Simulation summary

Q: What does r2SCAN give for U4Co7Si6 [Im-3m] (no spin)?
A: The formation energy from the elements is -0.2 eV/atom.